Calculated properties

We ran HSE06 on the neutral N_{i} defect in hexagonal Ga2Ag3Ca (P6/mmm, no. 191) (36-atom supercell) and found that its density of states within about 0.4 eV of the Fermi level is 0.299 states/eV per atom.
We ran rev-vdW-DF2 on tetragonal MoTa7 (P4/mmm, no. 123) and found that its density of states within about 0.4 eV of the Fermi level is 1.211 states/eV per atom.
When the neutral Ta_{Ni} defect in tetragonal Ni2Ta3 (I4/mmm, no. 139) (25-atom supercell) is calculated with r2SCAN+SOC, the density of states within about 0.4 eV of the Fermi level is 0.815 states/eV per atom.
When Ge substituting for C (site 2 of 5) in Zr2Ta2MoC5 (Imm2) (1 in 15) is calculated with HSE12, the density of states within about 0.4 eV of the Fermi level is 0.186 states/eV per atom.
We ran WC on orthorhombic TiHf3C3N (Amm2, no. 38) and found that its density of states within about 0.4 eV of the Fermi level is 0.208 states/eV per atom.
When the Sb_{Pb} defect in hexagonal PbAgCe (P6_3mc, no. 186) (1 of 12 replaced) is calculated with PBEsol, the density of states within about 0.4 eV of the Fermi level is 2.544 states/eV per atom, the spin polarisation near the Fermi level is 77.21 %, the net spin moment of the cell is 12.89 μB and the largest spin moment on one atom is 0.970 μB.
When triclinic ordered Zr5Mo0.5W0.5 (P-1, no. 2) is calculated with HSE06, the density of states within about 0.4 eV of the Fermi level is 0.972 states/eV per atom and the energy of mixing from Zr5Mo and Zr5W in the C2/m structure is -0.306 meV/atom.
When a neutral Ti-on-Ga antisite in Ti3Ir2Ga3 (P-62m) (24-atom cell) is calculated with TASK, the density of states within about 0.4 eV of the Fermi level is 0.534 states/eV per atom.
We ran r²SCAN on the neutral V_{Y} defect in tetragonal ZnZr2Y (P4mm, no. 99) (32-atom supercell) and found that its density of states within about 0.4 eV of the Fermi level is 0.937 states/eV per atom.
We ran r2SCAN+SOC on trigonal Cu4Ca2SiGe (P-3m1, no. 164) and found that its density of states within about 0.4 eV of the Fermi level is 0.347 states/eV per atom.
We ran r2SCAN+SOC on the neutral V_{Rh} defect (site 2 of 3) in orthorhombic BiRh4Sr2Sb3 (C222, no. 21) (30-atom supercell) and found that its density of states within about 0.4 eV of the Fermi level is 0.629 states/eV per atom.
We ran LDA on the Ti_{Al} defect in hexagonal AlB2 (P6/mmm, no. 191) (1 of 24 replaced) and found that its density of states within about 0.4 eV of the Fermi level is 0.129 states/eV per atom.